DFT results

Compound  Space group  Functional  Remark  Result  experimental value
AgLiO$_{2}$  F222  DFT-r2SCAN  -  net magnetic moment 0.00 μB/atom  -
Ni$_{2}$FeMn  P4/mmm  DFT-r2SCAN  the crystal is unstable  energy given off on taking up F2 8.53 eV per molecule  -
hafnium dioxide  P6$_{3}$/mmc  DFT-r2SCAN  -  formation energy -3.15 eV/atom  HfO2 (phase not stated): formation enthalpy -1140 kJ/mol (298 K)
Ni$_{6}$P  Cmcm  DFT-PBE  -  largest atomic moment 0.32 μB; magnetisation 0.00 T; size of the spin polarisation at Fermi level 0.0 %; lead of parallel spins over the best other order -1 meV per magnetic atom  -
Hg$_{2}$Ba$_{2}$Te$_{3}$F$_{2}$  I$\bar{4}$m2  DFT-r2SCAN  -  density 6.74 g/cm³; energy above competing phases -7 meV/atom; cohesive energy 3.47 eV/atom  -
LaAcCr2O6  P42/mnm  r²SCAN+rVV10  -  density 7.94 g/cm³; energy above competing phases 15 meV/atom; cohesive energy 6.51 eV/atom  -
CoAlO3  R32  r²SCAN+U  -  net magnetic moment 0.00 μB/atom  -
SnP$_{2}$S  Pmn2$_{1}$  DFT-HSE06  -  calculated least direct gap 0.50 eV  -